Calculated properties

At the HSE level, TaRuNi4 (space group #216) shows a net spin moment of 0.51 Bohr magnetons per atom.
At the HSE12 level, NaLaVO4 (space group #129) (under uniaxial strain of -0.75% in the [001] direction) (remark: not the ground state) shows a net spin moment of 0.14 Bohr magnetons per atom.